DFT results

[transition-state theory on rev-vdW-DF2//r2SCAN+rVV10] methylated amorphous SiO2 as a model for SiOCH, with 2.8 Si–CH3 nm⁻² and 1.4 OH nm⁻², reaction C4H12NSi* + H2O → C4H13NOSi + H* at a full inhibitor layer of bis(dimethylamino)dimethylsilane (bound by SiMe2(NMe2)2 + H* → SiC4H12N* + C2H7N; 0.7 per nm²), 1.45 nm² slab cell, gas phase at 10 Pa (remark: r2SCAN+rVV10 missed its lab check on layers' densities and losses; one patch of a glass that a learned potential made; the slab may have a lower form): lg(r_net / s⁻¹) per site, competing pathways excluded, T = 150 °C = -15.4, lg(r_net / s⁻¹) per site, competing pathways excluded, T = 250 °C = -12.5, lg(r_net / s⁻¹) per site, competing pathways excluded, T = 350 °C = -10.6, lg(r_net / s⁻¹) per site, competing pathways excluded, T = 450 °C = -9.1
[transition-state theory on rev-vdW-DF2//r2SCAN+rVV10] a-Si3N4 with an areal density of 4.3 per nm² for NH2 and 4.3 per nm² for NH, reaction N-H* + Ti(NMe2)4 → N-Ti(NMe2)3* + HNMe2 (Ti(NMe2)4 = tetrakis(dimethylamido)titanium) at a full inhibitor layer of acetylacetone (enol) (bound by Hacac + NH2* → C5H7O2* + NH3; 3.4 per nm²), 1.16 nm² slab cell, gas phase at 10 Pa (remark: not checked against measurements; from a constrained structure, not a true saddle; its edge-sharing tetrahedra may be unusually reactive; one patch of a glass that a learned potential made; the final products' energy is unknown; the slab has a lower form; with estimated vibrations): lg(r_net / s⁻¹) per site, competing pathways excluded, T = 150 °C = -82.6, lg(r_net / s⁻¹) per site, competing pathways excluded, T = 250 °C = -67.6, lg(r_net / s⁻¹) per site, competing pathways excluded, T = 350 °C = -57.4
[transition-state theory on ωB97M-V//r2SCAN+rVV10] amorphous HfO2 surface bearing 6.7 OH groups per nm², reaction Hf(NEtMe)4 → HfC12H32N4(H)* (in which the surface's O-H bond parts, with what it took from the surface in brackets; Hf(NEtMe)4 = tetrakis(ethylmethylamido)hafnium) at a full inhibitor layer of butylphosphonic acid (bound by BuPO3H2 + OH* → PC4H10O3* + H2O; 3.3 per nm²), less one molecule per cell,, 1.19 nm² slab cell, gas phase at 10 Pa (remark: not checked against measurements; from a constrained structure, not a true saddle; one patch of a glass that a learned potential made; the product can fall back, so it assumes a further step that takes 1 s; with estimated vibrations): lg(r_net / s⁻¹) per site, competing pathways excluded, T = 150 °C = 4.1, lg(r_net / s⁻¹) per site, competing pathways excluded, T = 250 °C = 0.8, lg(r_net / s⁻¹) per site, competing pathways excluded, T = 350 °C = -2.6
[transition-state theory on r2SCAN+rVV10] bare Ru(0001), reaction Ru(chd)(CO)3 → C9H7O3Ru* + H* (by C-H scission; Ru(chd)(CO)3 = tricarbonyl(1,3-cyclohexadiene)ruthenium) at a full inhibitor layer of pyridine (bound by pyridine → pyridine*; 2.5 per nm²), 1.57 nm² cell, gas at 10 Pa (remark: not checked against measurements; no path to this product was searched; the inhibitors move aside, over an unknown barrier; with estimated vibrations): lg(r_net / s⁻¹) per site, competing pathways excluded, T = 150 °C = -14.6, lg(r_net / s⁻¹) per site, competing pathways excluded, T = 250 °C = -12.6, lg(r_net / s⁻¹) per site, competing pathways excluded, T = 350 °C = -11.2
[transition-state theory on HSE06-D3(BJ)//r2SCAN+rVV10] amorphous Al2O3 with 7.2 OH per nm², reaction O-H* + MoOCl4 → O-MoOCl3* + HCl at a full inhibitor layer of bis(dimethylamino)dimethylsilane (bound by SiMe2(NMe2)2 + H* → SiC4H12N* + C2H7N; 1.8 per nm²), 1.11 nm² cell, gas at 10 Pa (remark: not checked against measurements; from a constrained structure, not a true saddle; its electronic state is in doubt; one patch of a glass that a learned potential made; the products lie above the transition state; the slab has a lower form; with estimated vibrations): lg(r_net / s⁻¹) per site, competing pathways excluded, T = 250 °C = 4.2, lg(r_net / s⁻¹) per site, competing pathways excluded, T = 400 °C = 4.1, lg(r_net / s⁻¹) per site, competing pathways excluded, T = 550 °C = 4.0
[transition-state theory on rev-vdW-DF2//r2SCAN+rVV10] TiN(111), with a full layer of O in the places of the next N, and H on one O in three, carrying the product of Mo(CO)6 → Mo(CO)5* + CO, reaction Mo(CO)5* + H2 → Mo(CO)4(H2)* + CO, 0.93 nm² slab cell, gas phase at 10 Pa (remark: not checked against measurements; the ligand could probably leave far faster unaided; the precursor's own reaction is doubtful; the saddle may be that of another motion): lg(r_net / s⁻¹) per site, competing pathways excluded, T = 150 °C = -7.7, lg(r_net / s⁻¹) per site, competing pathways excluded, T = 250 °C = -5.1, lg(r_net / s⁻¹) per site, competing pathways excluded, T = 350 °C = -3.3, lg(r_net / s⁻¹) per site, competing pathways excluded, T = 450 °C = -2.0
[transition-state theory on rev-vdW-DF2//r2SCAN+rVV10] bare W(110) slab, reaction [C5H7O2]* + Ru(EtCp)2 → EtCp* + [C5H7O2]Ru(EtCp)* (Ru(EtCp)2 = bis(ethylcyclopentadienyl)ruthenium) at a full inhibitor layer of acetylacetone (enol) (bound by Hacac → C5H7O2* + ½ H2; 2.7 per nm²), 1.48 nm² slab cell, gas phase at 10 Pa (remark: not checked against measurements; from a constrained structure, not a true saddle; the final products' energy is unknown; with estimated vibrations): lg(r_net / s⁻¹) per site, competing pathways excluded, T = 150 °C = -56.2, lg(r_net / s⁻¹) per site, competing pathways excluded, T = 250 °C = -45.8, lg(r_net / s⁻¹) per site, competing pathways excluded, T = 350 °C = -38.7
[transition-state theory on rev-vdW-DF2//r2SCAN+rVV10] bare Cu(111) slab, reaction C2H5S* + H2 → EtSH + H* at a full inhibitor layer of ethanethiol (bound by EtSH → C2H5S* + ½ H2; 6.1 per nm²), 1.48 nm² slab cell, gas phase at 10 Pa (remark: r2SCAN+rVV10 missed its lab check on layers' densities and losses; a higher saddle may lie on the way): lg(r_net / s⁻¹) per site, competing pathways excluded, T = 150 °C = -8.6, lg(r_net / s⁻¹) per site, competing pathways excluded, T = 250 °C = -6.4, lg(r_net / s⁻¹) per site, competing pathways excluded, T = 350 °C = -4.9, lg(r_net / s⁻¹) per site, competing pathways excluded, T = 450 °C = -3.8